Calculated properties

Calculations on an In atom (bonded to 6 O at 2.07 to 2.36 Å) in a-InGaZnO (In:Ga:Zn = 1:3:6) (no defects, quench #7) with r²SCAN (remark: such values missed their lab check, which had only other elements; a learned potential made the glass; the sign means little, as η is near 1) yield a quadrupole coupling C_Q of ¹¹⁵In of 236 MHz and a field-gradient asymmetry η of 0.99.
With DD-PBE0 on HSE06 geometries, we obtain for Re on the Ga site (ReGa) in InGaZnO4 in P2/m (Ga and Zn ordered in rows, charge +2, spin 1, about Cs symmetry, nucleus: Ga with 4 O at 1.85 to 1.91 Å, 3.26 Å from the atom with the most spin) (remark: the isotropic part lacks core polarization) an isotropic ⁶⁹Ga hyperfine coupling a of 40.4 MHz and an axial ⁶⁹Ga hyperfine coupling b (A∥ = a + 2b) of 1.80 MHz.
Calculations on gaseous TiCl3(Me-amd) (name: trichloro(N,N'-dimethylacetamidinato)titanium) with binary-encounter-Bethe (BEB) theory on Hartree-Fock orbitals with an ωB97M-V threshold (remark: not checked against measurements) yield a total electron-impact ionization cross section at 10 eV of 0.182 Å², a total electron-impact ionization cross section at 12 eV of 0.567 Å², a total electron-impact ionization cross section at 15 eV of 2.86 Å², a total electron-impact ionization cross section at 20 eV of 8.32 Å², a total electron-impact ionization cross section at 30 eV of 16.5 Å² and a total electron-impact ionization cross section at 50 eV of 23.5 Å².
With RPBE, we obtain for Au at the Cu(111)/3C-SiC(111) coincidence interface with Si-terminated SiC (area per solute 0.72 nm², supercell with 13:9 surface cells, rotation angle 13.9°, in-plane strains in SiC of -1.4% and -1.4%) (remark: not checked against measurements; an idealized interface, with no sites tried inside the SiC) a segregation energy from a substitutional site in bulk Cu (negative if bound) (most stable site) of -0.40 eV.
Calculations on the Ta-H pair (Ta_W–H_i) in 2H-WS2 in P6_3/mmc (2H polytype, at the measured lattice, charge 0, atom: W with 1 H at 1.83 Å and 6 S at 2.39 to 2.44 Å, 1.8 Å from the defect) with r²SCAN yield a Bader charge of W (ground state) of 1.44 e and a change in the Bader charge of W (from the perfect crystal) of 0.08 e.
Calculations on the reaction Ga* + PEt3(g) → Ga(PEt3)* at a top Ga atom (originally bonded to 5 F) on GaF3(01-12) at its fivefold site (2.01 nm² cell) with rev-vdW-DF2//r2SCAN+rVV10 (remark: not checked against measurements; a state may be metastable) yield a reaction energy of the ligand's uptake of -2.29 eV.
With rev-vdW-DF2, we obtain for an ordered monolayer of the phosphonic acid C12H24F3O3P (R-PO(OH)2 → RPO3H* + ½ H2, R = 12,12,12-trifluorododecyl) on bare Al(111) (4.15 molecules per nm², 2 per cell) (remark: not checked against measurements; a thicker slab binds a little more weakly) a reaction energy per molecule (from the uncoated surface and the gas, negative if favourable) of -3.45 eV and a reaction energy per area (from the uncoated surface and the gas, negative if favourable) of -14.3 eV/nm².
With HISS, we obtain for a near-interface V_Ga for SiO2 on polar-face Al0.25Ga0.75N (5.8 Å into the Al0.25Ga0.75N from interface 1, the metal face, (0001), of Al0.25Ga0.75N against SiO2, at a site bonded to 4 N, Fermi level at the VBM of Al0.25Ga0.75N, against α-Ga) (remark: one site in one model; a broken-symmetry spin state; a hybrid's energy for a metal is a doubtful reference; not checked against measurements) a formation energy (charge +1) of 6.58 eV and a formation energy (charge 0) of 7.55 eV.
With r2SCAN+rVV10, we obtain for the band of the Si-O stretch of OH bonded to Si (mixed with the motion of the slab's own bonds; the higher in wavenumber of 2 such; 2 modes per cell) at the reacting site after the step O-SiMe3* + SiCl4 → O-SiCl3* + SiMe3Cl (earlier: SiMe3(NMe2) binds at O-H and loses NMe2 as HNMe2) on alpha-cristobalite SiO2 (101) surface carrying 4.9 × 10¹⁴ single silanols/cm² (A_cell = 1.6 nm²) (remark: not checked against measurements; the product may have lower forms) an infrared intensity (per cell, field normal to the surface) of 20 km/mol.
Calculations on the N-vacancy pair (N_i–V_Al) in Al3Zr in I4/mmm (V_Al on 4c in the D0_23 phase) with LAK + defect scattering theory (remark: not checked against measurements) yield a residual resistivity in the dilute limit (averaged over directions) of 29.2 μΩ cm per at.%.
Calculations on Si on C's site next to interstitial O in 4H-SiC in P63mc (on the hexagonal site of C, net spin 0 μB at charge +2 and 1 μB at charge +1, in a metastable form at charge +1) with r2SCAN + one-dimensional multiphonon theory with HSE06 coupling (remark: one charge is never the lowest (negative U); depends on where the coupling is taken; such values missed their lab check badly, and real capture can be far faster) yield a direct multiphonon capture cross-section at 300 K (hole capture at charge +1) of 1.2e-16 cm².
With r2SCAN with half a core hole, we obtain for an O atom (neighbours Ga at 1.81 Å (which has 4 O), Zn at 2.05 Å (5 O), In at 2.38 Å (6 O)) in a-InGaZnO (In:Ga:Zn = 3:2:1) (sample 2, generated by quenching, no defect introduced, smeared by 1 eV, energy axis anchored to the peak position measured for ZnO) (remark: such values missed their lab check; a learned potential made the glass) an onset of the O K-edge absorption (where the cross-section reaches 0.25 Mb) of 531.79 eV, a centroid of the O K-edge absorption (over 528 to 548 eV) of 538.46 eV, a peak energy of the O K-edge absorption (1st of 3 peaks) of 534.9 eV, a peak energy of the O K-edge absorption (2nd of 3 peaks) of 539.6 eV and a peak energy of the O K-edge absorption (3rd of 3 peaks) of 545.4 eV.
Calculations on the Ge-N pair (GeAl–NO) in sapphire (Al2O3) (charge +1, spin 1/2, about C1 symmetry, nucleus: O with 4 Al at 1.86 to 2.05 Å, 2.7 Å from the atom with the most spin, mean of 2 alike) with PBEsol on HSE06 geometries yield an isotropic ¹⁷O hyperfine coupling a of -9.00 MHz, an axial ¹⁷O hyperfine coupling b (A∥ = a + 2b) of -9.68 MHz, a quadrupole coupling eQVzz/h of ¹⁷O of 2.24 MHz and a net spin on the atom (in its Voronoi cell) of 0.058 electrons.
Calculations on the reactant complex of the gas-phase ligand exchange Cu(dmap)2 + AlCl3 → Cu(dmap)Cl + Al(dmap)Cl2 (doublet; dmap: 1-dimethylamino-2-propoxide) with PBE0-D3(BJ)//ωB97X-D3(BJ) (remark: not checked against measurements) yield an enthalpy at 298 K relative to the separated reactants of -249.9 kJ/mol.
With harmonic transition-state theory on RPBE//rev-vdW-DF2, we obtain for dissociation of adsorbed Si2Cl6 into SiCl2SiCl3* and Cl* on the Co/Si-terminated (100) surface of CoSi at a Cl precoverage of 6.8 nm⁻² (lateral cell area: 1.17 nm²) (remark: may be too fast, as any rise to the separated fragments isn't counted) a log10 of the reaction probability per collision from the gas (300 °C, if the layer doesn't block it) of -44.9.
With HSE06, we obtain for the P-O pair (P_Si–O_i) in β-Si3N4 (spin state with total moment 0 μB for defect charge +1 and 1 μB for defect charge 0, metastable form of the defect at charge +1) (remark: it has rearranged away from the named sites; the pair isn't bound at some charges) a transition level above valence band (+1/0) of 0.53 eV and a transition level below conduction band (+1/0) of 5.24 eV.
With optB86b-vdW, we obtain for a parallel bilayer of H-WTe2 on GaS in AbbA BcB stacking (sites lettered from the bottom, anions in capitals, strained to a common lattice) (remark: not checked against measurements) a valence band maximum relative to the vacuum above of -4.894 eV and a conduction band minimum relative to the vacuum above of -3.897 eV.
With HSE06 on r2SCAN geometries, we obtain for a Zn atom (bonded to 4 O at 1.92 to 2.14 Å) in a-InGaZnO (In:Ga:Zn = 1:1:4) (no defects, quench #6) (remark: such values missed their lab check; a learned potential made the glass) a quadrupole coupling C_Q of ⁶⁷Zn of 22.2 MHz.
With TASK, we obtain for a C vacancy near the interface of SiO2 on 4H-SiC(1-100) (3.8 Å into the 4H-SiC from interface 2, at a site bonded to 4 Si) (remark: one site in one model; the same calculation in HSE06 missed its lab check) an effective correlation energy U (charge +1) of 0.12 eV, an effective correlation energy U (charge 0) of 1.29 eV and an effective correlation energy U (charge -1) of -0.24 eV.
Calculations on the etch step CH2F2(g) → CH2F (on 1 O) + F (on 2 In) (CH2F2 breaking its C-F bond) on bixbyite-structured In2O3 (111) surface without adsorbates (1.78 nm² slab model) with r2SCAN+rVV10 (remark: not checked against measurements) yield an activation barrier (from the adsorbed state) of 1.74 eV, a transition-state energy (relative to the separated reactants) of 1.00 eV and a reverse barrier of 3.26 eV.
Calculations on a bilayer of GaSe-type Ga2SSe (Se-Ga-Ga-S from the bottom) on GaSe sliding from AbbA BaaB to AbbA CbbC stacking (anion positions in capital letters, lowest plane first, strained to remove the lattice mismatch) with rev-vdW-DF2 (remark: not checked against measurements; sensitive to the choice of valence shells) yield an interlayer binding energy (in AbbA CbbC stacking) of 15.71 meV/Å², a sliding barrier (out of AbbA CbbC stacking) of 13.38 meV per unit cell, a sliding barrier per area (out of AbbA CbbC stacking) of 1.107 meV/Å², a sliding barrier (out of AbbA BaaB stacking) of 13.05 meV per unit cell and a peak interlayer shear stress (out of AbbA CbbC stacking) of 267 MPa.
With r2SCAN+rVV10, we obtain for Mn at the coincidence interface of Cu(111) with two sheets of 2H-MoS2 (substituting on the most open Cu site, one solute atom per 1.04 nm², matched at 19:12 surface cells, rotated by 6.6°, MoS2 strained by -0.2% and -0.2%) (remark: not checked against measurements; an idealized interface, with no sites tried inside the MoS2) a segregation energy from a substitutional site in bulk Cu (negative if bound) of 0.01 eV.
Calculations on a Pca2_1 Hf0.5Zr0.5O2 (011) slab in vacuum (12 cation layers) (polar axis along c, alternating Hf and Zr planes, 3 H2O adsorbed on each surface and 1 H⁺ transferred from the positive to the negative surface per 37 Å² cell) with one-shot HSE06 on r2SCAN+rVV10 orbitals and geometries (remark: not checked against measurements; some molecules are loosely bound and turn easily; sensitive to the arrangement of H; the k-mesh can miss a band edge) yield an electron affinity (polarization's positive face) of 1.04 eV.
Calculations on interstitial fluorine in amorphous indium gallium oxide (In:Ga = 1:1) (averaged across sites) with HSE06 (remark: a learned potential made the glass; not checked against measurements; a lower hop is often missed; one hop doesn't show how mobile it is) yield a lowest single-hop barrier (charge -1, F moves to another place) of 1.00 eV.
Calculations on CF2 on fluorinated MgO(111) (13.1 bridging F/nm²) (1.09 intact molecules per nm²) with rev-vdW-DF2//r2SCAN+rVV10 (remark: not checked against measurements) yield an adsorption energy (negative if bound) of -0.11 eV.
Calculations on a Ga atom (bonded to 5 O; to 4 O without the defect; 3.36 Å from the defect) at an O vacancy holding two H (charge 0; as two H on metals; the missing O was bonded to 2 In and 1 Zn; nearest metals Zn at 2.0 Å, In at 2.1 Å, Zn at 2.9 Å, In at 3.1 Å and Zn at 3.4 Å) in a-InGaZnO (In:Ga:Zn = 2:1:2) with HSE06 on r2SCAN geometries (remark: such values missed their lab check; a learned potential made the glass; includes a lasting rearrangement of the glass) yield a quadrupole coupling C_Q of ⁷¹Ga of -13.2 MHz.
Calculations on the reaction Se-Se + HF → Se-F + H-Se of one molecule with one Se-Se bond in As2Se3 glass (at one 2.35 Å bond picked for a low transition state, for a low product and as typical, with the attacked Se bonded to 1 Se and 1 As, and the leaving Se to 1 Se and 1 As at an angle of 101° to the bond) with PBE0-D3(BJ) on r2SCAN+rVV10 geometries (remark: a learned potential made the glass; the highest of 2 saddles; the attacked bond doesn't fully break) yield a calculated gap of the cell at Γ (at the transition state) of 2.41 eV.
Calculations on Si (Fd-3m) doped with 1.56 at.% substitutional Ti (7.7×10²⁰ cm⁻³) (neutral dopants in a periodic supercell, undoped r2SCAN lattice parameters, without SOC) with HSE06 on r2SCAN geometries (remark: not checked against measurements) yield a number of free carriers per dopant in the host's bands of 0.00, a calculated band gap of the undoped host of 1.142 eV and a calculated gap between the doped cell's filled and empty bands (at the sampled k-points) of 1.182 eV.
Calculations on the reaction Rh(CH2CHCH2)(CO)2* + O* → Rh(CH2CHCH2)(CO)* + CO2* on Rh(111) precovered with 7.9 O per nm² (1.01 nm² cell) with r2SCAN+rVV10//rev-vdW-DF2 (remark: the same calculation in rev-vdW-DF2 missed its lab check on clean surfaces' barriers; the layer rearranges into a higher form than its reference, and a lower one may exist; the search may have missed a lower arrangement of the layer; the clean surface's value is doubtful; the slab's lower magnetic state isn't used) yield an energy of the transition state less that on the clean surface, both relative to the gas of 1.91 eV.
With GGA-PBEsol, we obtain for layered hexagonal (held flat) GaN with Zn on 16.7% of the cation sites and Ti on 16.7% of the cation sites (clamped to the wurtzite phase's (0001) plane at 0% biaxial strain, one quasi-random Ga32Zn8Ti8N48 cell) (remark: not checked against measurements) a lattice constant a of 3.211 Å and a lattice constant c of 4.925 Å.
Calculations on F-covered Au(111) at a coverage of 10.3 F atoms/nm², starting from the clean surface (A = 0.87 nm² per surface cell) with r2SCAN+rVV10 (remark: a rebuilt layer, which a real surface needn't reach) yield a number of broken back bonds in the cell of 11.
Calculations on the reaction N-H* + SiH3(NiPr2) → N-SiH3* + HNiPr2 (first ligand exchange) on GaN(10-10) with every surface Ga capped by one NH2 and every surface N by one H (lateral cell size 0.99 nm²) with HSE06-D3(BJ)//r2SCAN+rVV10 yield a calculated gap of the thin slab with its surface states (before the step) of 3.57 eV, a highest occupied level of the slab (before the step, relative to vacuum) of -5.75 eV, a lowest unoccupied level of the slab (before the step, relative to vacuum) of -2.18 eV, a calculated gap of the thin slab with its surface states (after the step, with any gaseous product gone) of 3.58 eV, a highest occupied level of the slab (after the step, with any gaseous product gone, relative to vacuum) of -5.98 eV and a lowest unoccupied level of the slab (after the step, with any gaseous product gone, relative to vacuum) of -2.40 eV.